DFT results

crystal & case & functional & remark & result \\
\hline
Hf in place of one Cu atom in the top plane of the Cu(111) surface & - & BEEF-vdW on rescaled rev-vdW-DF2 geometries & the same calculation in rev-vdW-DF2 missed its lab check on pure metals & substitutional energy of Hf at the Cu site (μ_Hf and μ_Cu from the pure solids) 0.51 eV; energy of segregation from the corresponding site 4.1 Å deep to this site (negative if favorable) 0.20 eV \\
single Cu-for-Ni substitution 0.3 Å under the mixed Ni–Si termination of NiSi(111) & shortest axis b, longest axis c & r2SCAN+rVV10 on rescaled rev-vdW-DF2 geometries & the same calculation in rev-vdW-DF2 missed its lab check on pure metals & E_f(Cu_Ni) vs. solid Cu and FM bulk Ni 0.89 eV; energy of segregation from the corresponding site 4.0 Å deep to this site (negative if favorable) -0.40 eV \\
one Ni atom filling a single Sc vacancy 2.6 Å beneath the Al/Sc-terminated (111) facet of Al3Sc & - & rev-vdW-DF2 & this method missed its lab check on pure metals & substitution energy relative to bulk Sc and ferromagnetic bulk Ni 1.52 eV; energy of segregation from the corresponding site 4.9 Å deep to this site (negative if favorable) -0.41 eV \\
P in place of one Mo atom 4.6 Å below the Si-terminated hexagonal MoSi2(10-11) surface & - & r2SCAN+rVV10 on rescaled rev-vdW-DF2 geometries & the same calculation in rev-vdW-DF2 missed its lab check on pure metals & formation energy of substitutional P at the Mo site relative to PH3(g) − 3/2 H2(g) and Mo(s) 4.56 eV \\
Ni(111) (FM state) with Cl on one Ni site 4.0 Å deep & - & r2SCAN+rVV10 on rescaled rev-vdW-DF2 geometries & the same calculation in rev-vdW-DF2 missed its lab check on pure metals & substitutional defect formation energy E_f (Cl source: gaseous HCl − ½ H2, Ni sink: ferromagnetic solid Ni) 3.21 eV \\
one titanium atom incorporated on the tantalum sublattice of Al3Ta at 1.3 Å below the aluminum-terminated (110) face & - & r2SCAN+rVV10 on rescaled rev-vdW-DF2 geometries & the same calculation in rev-vdW-DF2 missed its lab check on pure metals & substitutional energy of Ti at the Ta site (μ_Ti and μ_Ta from the pure solids) -0.36 eV; energy of segregation from the corresponding site 4.0 Å deep to this site (negative if favorable) -0.11 eV \\
Cu_W in W(100) (site depth 3.1 Å) & - & r2SCAN+rVV10 on rescaled rev-vdW-DF2 geometries & the same calculation in rev-vdW-DF2 missed its lab check on pure metals & substitutional energy of Cu at the W site (μ_Cu and μ_W from the pure solids) 1.69 eV; energy of segregation from the corresponding site 4.6 Å deep to this site (negative if favorable) -0.08 eV \\
C in place of one Ni atom 0.7 Å below the Ni-terminated δ-Ni2Si(100) surface & axes b < a < c, C relaxes off the site & rev-vdW-DF2 & this method missed its lab check on pure metals; the clean slab may be magnetic & substitution energy with C referenced to gas-phase CH4 minus 2 H2 and Ni to ferromagnetic bulk Ni 3.65 eV \\
Al-terminated Al3Ti(110) surface with one Al atom at 5.4 Å depth replaced by F & structural relaxation displaces fluorine from the site & RPBE on rescaled rev-vdW-DF2 geometries & the same calculation in rev-vdW-DF2 missed its lab check on pure metals & ΔE for host + HF(g) → host with F replacing one Al + ½ H2(g) + Al(s) 2.43 eV \\
Pt in place of one Mo atom in the top plane of the stepped Mo(321) surface & - & BEEF-vdW on rescaled rev-vdW-DF2 geometries & the same calculation in rev-vdW-DF2 missed its lab check on pure metals & substitutional energy of Pt at the Mo site (μ_Pt and μ_Mo from the pure solids) -1.21 eV; energy of segregation from the corresponding site 4.0 Å deep to this site (negative if favorable) -1.55 eV \\
single Ni-for-Co substitution 3.0 Å under the mixed Co–Si termination of CoSi(100) & - & RPBE on rescaled rev-vdW-DF2 geometries & the same calculation in rev-vdW-DF2 missed its lab check on pure metals; the clean slab may be magnetic & substitution energy (Ni taken from ferromagnetic solid Ni, Co returned to ferromagnetic solid Co) 0.03 eV \\
Ag substituting for one Ti atom at a depth of 1.8 Å in Si-terminated C54 TiSi2(111) & lattice constants ordered a < b < c, silver displaced from the site upon relaxation & rev-vdW-DF2 & this method missed its lab check on pure metals; the clean surface is partly reconstructed & substitutional energy of Ag at the Ti site (μ_Ag and μ_Ti from the pure solids) 2.34 eV; energy of segregation from the corresponding site 4.7 Å deep to this site (negative if favorable) -1.09 eV \\
one Ru atom filling a single Co vacancy 4.1 Å beneath the Al/Co-terminated (110) facet of CoAl & - & RPBE on rescaled rev-vdW-DF2 geometries & the same calculation in rev-vdW-DF2 missed its lab check on pure metals & E_f(Ru_Co) vs. solid Ru and FM bulk Co -0.17 eV \\
one bromine atom incorporated on the molybdenum sublattice of Mo3Si at 1.5 Å below the silicon-terminated (110) face & structural relaxation displaces bromine from the site & rev-vdW-DF2 & this method missed its lab check on pure metals; metastable, as the impurity lies lower away from the site & ΔE for host + HBr(g) → host with Br replacing one Mo + ½ H2(g) + Mo(s) 1.79 eV; energy of segregation from the corresponding site 4.1 Å deep to this site (negative if favorable) -2.70 eV \\
O_Ir in Ir(100) (site depth 3.8 Å) & structural relaxation displaces oxygen from the site & rev-vdW-DF2 & this method missed its lab check on pure metals; the real surface reconstructs, unlike this one & ΔE for host + H2O(g) → host with O replacing one Ir + H2(g) + Ir(s) 4.35 eV \\
N_Ru in the outermost atomic layer of Ru(10-10) & structural relaxation displaces nitrogen from the site & RPBE on rescaled rev-vdW-DF2 geometries & the same calculation in rev-vdW-DF2 missed its lab check on pure metals; metastable, as the impurity lies lower away from the site & formation energy of substitutional N at the Ru site relative to NH3(g) − 3/2 H2(g) and Ru(s) 1.72 eV; energy of segregation from the corresponding site 4.6 Å deep to this site (negative if favorable) -2.59 eV \\